## ZnNiCoO(PO4)2 in Pnma
r2SCAN+U results
average electron effective mass: 2.10 m₀

## RaSn3S4 in Pm
r2SCAN+rVV10 results
average electron effective mass: 0.35 m₀

## monoclinic Y2Se3 in P21/m
r2SCAN+rVV10 results
average electron effective mass: 0.79 m₀

## monoclinic Cd3(SeO3)2Cl2 in C2/m
DFT-r2SCAN results
average electron effective mass: 0.70 m₀

## triclinic Dy4Zr3O12 in P-1
DFT-r2SCAN results
average electron effective mass: 1.80 m₀

## monoclinic Na2NpSbTe4 in P2/m
r2SCAN+rVV10 results
average electron effective mass: 0.26 m₀

## FrHTe in Amm2
r2SCAN+rVV10 results
average electron effective mass: 0.28 m₀

## trigonal Cu2FeCrO4 in P-3m1
r2SCAN+U results
average electron effective mass: 3.00 m₀